DFT results

In2Mg7(0001) surface [P-31m, No. 162], 7.8 Å thick film by GAM -> density of states within about 0.2 eV of the Fermi level 0.524 states/eV per atom
Ca2Rh [I4/mcm], (101) surface, 4.6 Å film by r²SCAN -> density of states within about 0.2 eV of the Fermi level 0.597 states/eV per atom
LaRu(11-20) surface [P63/mmc, No. 194], 9.7 Å thick film by LDA (remark: doubtful) -> density of states within about 0.2 eV of the Fermi level 0.691 states/eV per atom
fluorite-type PtSn2 [Fm-3m], (110) surface, 11.4 Å film by vdW-DF3-opt1 -> density of states within about 0.2 eV of the Fermi level 0.454 states/eV per atom